With r²SCAN+U and HSE06, we obtain for SrVSi2O6 (space group C2/c) a highest polar longitudinal frequency of 1127 cm-1. With r2SCAN, we obtain for CaHf2O8W (space group Cmmm) a highest polar longitudinal frequency of 811 cm-1. With r2SCAN, we obtain for trirutile-type Al2O6Te a highest polar longitudinal frequency of 861 cm-1. With r²SCAN+U and HSE06, we obtain for Fe2O9Sr3W (space group C2/m) a highest polar longitudinal frequency of 843 cm-1. With r²SCAN+U and HSE06, we obtain for MnO12P4 (space group P21) a highest polar longitudinal frequency of 1373 cm-1. With r2SCAN, we obtain for GeMgN4Sr3 (space group Pnna) a highest polar longitudinal frequency of 665 cm-1. With r2SCAN, we obtain for ordered Mg0.25Zn0.75S (space group Pm) a highest polar longitudinal frequency of 400 cm-1. With r2SCAN, we obtain for NaSi (space group C2/c) a highest polar longitudinal frequency of 504 cm-1. With r2SCAN, we obtain for AsBrHg3S4 (space group P63mc) a highest polar longitudinal frequency of 383 cm-1. Calculations on MnAlF5 (space group Cmcm) with r²SCAN+U and HSE06 yield a highest polar longitudinal frequency of 759 cm-1. With r2SCAN, we obtain for vaterite-type BO3Y (space group C2/c) a highest polar longitudinal frequency of 1199 cm-1. Calculations on BiTiRuO6 (space group P312) with r²SCAN and HSE06 yield a highest polar longitudinal frequency of 716 cm-1. Calculations on KTbP4O12 (space group P21) with r2SCAN yield a highest polar longitudinal frequency of 1337 cm-1. Calculations on Hf2NiRuSb2 (space group I-42d) with r2SCAN yield a highest polar longitudinal frequency of 254 cm-1. Calculations on La2Ag2O2TeSe (space group P4mm) with r2SCAN yield a highest polar longitudinal frequency of 510 cm-1. With r2SCAN, we obtain for chalcopyrite AlCuSe2 a highest polar longitudinal frequency of 388 cm-1. Calculations on SrCa2MgF8 (space group P2/m) with r2SCAN yield a highest polar longitudinal frequency of 497 cm-1. Calculations on BCsLi2S3 (space group Pnma) with r2SCAN yield a highest polar longitudinal frequency of 900 cm-1. Calculations on o-O5P2 with r2SCAN yield a highest polar longitudinal frequency of 1410 cm-1. Calculations on CH3CoNa3O7P2 (space group P21/m) with r²SCAN+rVV10 and HSE06 yield a highest polar longitudinal frequency of 3776 cm-1. Calculations on AgCuO4Sc2 (space group P-6m2) with r2SCAN yield a highest polar longitudinal frequency of 746 cm-1. With r²SCAN and r²SCAN+rVV10, we obtain for BiPSr3 (space group Pnma) a highest polar longitudinal frequency of 281 cm-1. With r2SCAN, we obtain for B6Ba8N12Sr (space group Pm-3m) (remark: has imaginary modes) a highest polar longitudinal frequency of 1726 cm-1. Calculations on C10H10LiNO3 (space group C2) with r²SCAN and r²SCAN+rVV10 yield a highest polar longitudinal frequency of 3192 cm-1. With r2SCAN, we obtain for FHoSe (space group Pnma) a highest polar longitudinal frequency of 396 cm-1. Calculations on tetragonal O2Zr with r2SCAN yield a highest polar longitudinal frequency of 745 cm-1. As measured, O2Zr (fluorite, Fm-3m) has a zone-centre LO phonon of 680 cm⁻¹. Calculations on ordered Hg0.25Cd0.75S (space group Pmn21) with r²SCAN and r²SCAN+rVV10 yield a highest polar longitudinal frequency of 300 cm-1. With r²SCAN+rVV10 and HSE06, we obtain for MnS4Si (space group C2/m) a highest polar longitudinal frequency of 491 cm-1. Calculations on La5O24Y11 (space group P1) with r2SCAN yield a highest polar longitudinal frequency of 595 cm-1. Calculations on MgMn3O12Y4 (space group P-1) with r²SCAN+U and HSE06 yield a highest polar longitudinal frequency of 718 cm-1. With r2SCAN, we obtain for AsNbO6Sr (space group P312) a highest polar longitudinal frequency of 732 cm-1. Calculations on Fe6GdO34P8Rb7 (space group P-1) with r²SCAN+U and HSE06 yield a highest polar longitudinal frequency of 1172 cm-1.